Task: estimate the SevenNet-l3i5 (machine-learned potential) result for rhombohedral RbSbF6 (R-3) (using the CsSbF6 cell parameters).
Answer: lowest Γ-point phonon frequency excluding acoustic modes (imaginary reported as negative) 30.40 cm^-1

Task: estimate the PET-OMAD-S (machine-learned potential) result for rhombohedral CdHgSSe (R3m) (+0.8% axial strain in the [0001] direction).
Answer: lowest Γ-point phonon frequency excluding acoustic modes (imaginary reported as negative) 25.14 cm^-1